Within HSE06 hybrid DFT, Au on Si's site in 4H-SiC (P63mc) (4H polytype, charge 0, spin 3/2, on the hexagonal site of Si, about C3v symmetry, nucleus: Si with 4 C at 1.86 to 1.88 Å, 3.11 Å from the atom with the most spin, mean of 3 alike) (remark: the isotropic part lacks core polarization) is found to have an isotropic ²⁹Si hyperfine parameter A_iso of 3.24 MHz and a ²⁹Si anisotropic HFCC A_aniso (A∥ = A_iso + 2A_aniso) of -0.26 MHz.